{"compound": "Sn3PtSe8", "space_group": "P2/m", "system": "Nb substituting for Sn (site 3 of 3), 1 in 6", "method": "PET-OMat-S (machine-learned potential)", "remark": "doubtful: it includes the strain energy of another functional's geometry", "ΔE_sub [eV]": -0.93}
{"compound": "Mo6C5", "space_group": "C2/m", "system": "B substituting for C (site 2 of 3), 1 in 15", "method": "r2SCAN", "ΔE_sub [eV]": -0.64}
{"compound": "WMoS4", "space_group": "R3m", "system": "As substitutional on S (AsS) (site 3 of 4), doped at 1 in 16, biaxially strained by +1% in the (0001) plane", "method": "LDA", "remark": "doubtful: it includes the strain energy of another functional's geometry", "ΔE_sub [eV]": 1.99}
{"compound": "HfSi5N8", "space_group": "Pm", "system": "Ce substitutional on Si (CeSi) (site 5 of 5), 1/15 substitution", "method": "PBE", "ΔE_sub [eV]": 1.72}
{"compound": "NbW2MoSe8", "space_group": "Pmm2", "system": "Cl substitutional on Se (ClSe) (next to 2 Mo and 1 W), 1/16 substitution", "method": "r2SCAN", "remark": "doubtful: it includes the strain energy of another functional's geometry", "ΔE_sub [eV]": 0.45}
{"compound": "Mg2CdZn3O6", "space_group": "Cm", "system": "La substitutional on Mg (LaMg) (site 2 of 2), 1/6 substitution", "method": "PBEsol", "ΔE_sub [eV]": -0.45}
{"compound": "Sb2S3", "space_group": "C2/m", "system": "Mg substituting for Sb (3-fold site), 1 in 12", "method": "r²SCAN+D3(BJ)", "ΔE_sub [eV]": -1.62}
{"compound": "boron nitride (BN)", "system": "C substitutional on N (CN) in a sheet, 1/16 substitution", "method": "r²SCAN+D3(BJ)", "ΔE_sub [eV]": 4.35}